{"formula": "clean Si(001)-2x1, one subsurface As just under the site", "case": "reaction PH3(g) → PH2* + H* (dissociative adsorption) at the two atoms of one dimer (bare Si and bare Si), slab model with a 2.36 nm² lateral cell", "xc": "transition-state theory on rev-vdW-DF2//r2SCAN+rVV10", "remark": "r2SCAN+rVV10 missed its lab check on barriers", "log10 r (r in s⁻¹ per free site), from the gas phase at 1 Torr and 400 °C": 4.4, "log10 r (r in s⁻¹ per free site), from the gas phase at 1 Torr and 600 °C": 3.9, "log10 r (r in s⁻¹ per free site), from the gas phase at 1 Torr and 800 °C": 3.7, "log10 r (r in s⁻¹ per free site), from the gas phase at 1 Torr and 1000 °C": 3.5, "log10 of the rate constant in s⁻¹ from the adsorbed state at 400 °C": 7.4, "log10 of the rate constant in s⁻¹ from the adsorbed state at 600 °C": 8.6}